Within SevenNet-0 (machine-learned potential), SrPdSb (P6<sub>3</sub>/mmc) is found to have an enthalpy of formation of -0.94 eV atom⁻¹.
WMo<sub>2</sub>Al<sub>8</sub> (C2/m) was studied in PET-MAD-S 1.6 (machine-learned potential), where its enthalpy of formation equals -0.31 eV atom⁻¹.
Pd<sub>2</sub>PTe<sub>3</sub> (P-3m1) was studied in MACE-MPA-0 (machine-learned potential), where its enthalpy of formation equals -0.21 eV atom⁻¹.
Within DFT-PBEsol, La<sub>2</sub>MnCo<sub>3</sub>As<sub>4</sub> (P-4m2) is found to have an enthalpy of formation of -0.78 eV atom⁻¹.